Calculated properties

Within r2SCAN, a neutral B vacancy in AlB2-type MnB2 (P6/mmm) (24-atom cell) is found to have an electronic density of states near the Fermi level (within about 0.4 eV) of 0.260 states/eV per atom, a total spin moment m$_{s}$ of the cell of 0.002 μB and a maximum atom-resolved spin moment of 2.973 μB.
SnGeSc₂In₂Se₈ (C222, #21) was studied in r2SCAN, where its electronic density of states near the Fermi level (within about 0.4 eV) equals 0.184 states/eV per atom.
Within BLYP, Ag$_{5}$CdSn$_{2}$ (Pmm2) is found to have an electronic density of states near the Fermi level (within about 0.4 eV) of 0.266 states/eV per atom.
A neutral Sb-on-Li antisite (next to 3 In, 6 Li, 4 Na and 1 Sb) in Na2Li4InSb (R-3m) (32-atom cell) was studied in AM05, where its electronic density of states near the Fermi level (within about 0.4 eV) equals 0.252 states/eV per atom.
Within PBEsol, Ta on the W site in WMo$_{3}$N$_{4}$ (P$\bar{3}$m1) (1 of 4 replaced) is found to have an electronic density of states near the Fermi level (within about 0.4 eV) of 0.373 states/eV per atom.
Hg on the In site (next to 9 Al, 4 Cu and 2 In) in CuInAl (Amm2) (Hg doping level: 25%) was studied in optB88-vdW, where its electronic density of states near the Fermi level (within about 0.4 eV) equals 0.349 states/eV per atom.
Within PBEsol, Sn on the Al site (site 4 of 5) in TaNbAl$_{10}$ (P312) (Sn doping level: 10%) (remark: doubtful) is found to have an electronic density of states near the Fermi level (within about 0.4 eV) of 0.326 states/eV per atom.
Within r2SCAN, Pb substituting for Ga in GaSbP6 (R3m) (under +2% of biaxial strain in the (0001) plane (on the ordered crystal's own axes), 1 in 4) is found to have an electronic density of states near the Fermi level (within about 0.4 eV) of 0.189 states/eV per atom.
Within r2SCAN, P on the Se site in a sheet of NbSSe (P doping level: 14.3%) (remark: doubtful: the cells may differ in a second way, such as a distortion that only some of them made, so their differences needn't come from the stated change) is found to have an electronic density of states near the Fermi level (within about 0.4 eV) of 0.557 states/eV per atom.
Within PBEsol, orthorhombic dinickel silicide is found to have an electronic density of states near the Fermi level (within about 0.4 eV) of 0.417 states/eV per atom.
Within r2SCAN, Ti$_{2}$Ru$_{3}$Al$_{3}$ (P$\bar{4}$m2) is found to have an electronic density of states near the Fermi level (within about 0.4 eV) of 0.551 states/eV per atom.
Fe on the Ru site in Ru$_{2}$ZnSi (P4/mmm) (Fe doping level: 6.25%) was studied in PBEsol, where its electronic density of states near the Fermi level (within about 0.4 eV) equals 0.717 states/eV per atom, its spin polarisation in the vicinity of the Fermi level equals -10.31 %, its total spin moment m$_{s}$ of the cell equals 3.21 μB and its maximum atom-resolved spin moment equals 2.302 μB.
Within PBEsol, CSi$_{3}$ (Pm) is found to have an electronic density of states near the Fermi level (within about 0.4 eV) of 0.189 states/eV per atom.
Within PBEsol, YMo$_{4}$N$_{5}$ (P4/mmm) is found to have an electronic density of states near the Fermi level (within about 0.4 eV) of 0.609 states/eV per atom.
Within r2SCAN+rVV10, VPBr (P6$_{3}$mc) (remark: doubtful) is found to have an electronic density of states near the Fermi level (within about 0.4 eV) of 0.481 states/eV per atom and a spin polarisation in the vicinity of the Fermi level of -16.49 %.
Within PBEsol, Sc substituting for Ti (next to 4 Mo, 6 Si and 2 Ti) in Ti2WMoSi4 (Pmm2) (1 in 8) is found to have an electronic density of states near the Fermi level (within about 0.4 eV) of 0.472 states/eV per atom.